First-principles data

Formula & Symmetry & System & Method & Remark & ⁶³Cu NQCC (eQV_zz/h) [MHz] \\
\hline
monoclinic HfO2 & P21/c & Y on Hf's site next to interstitial Cu, charge -1, spin 1/2, about C1 symmetry, nucleus: Cu with 3 O at 1.94 to 2.19 Å and 4 Hf at 2.57 to 2.75 Å, part of the defect and with the most spin & PBEsol on HSE06 geometries & not checked against measurements; this charge is never the stable one & -36.4 \\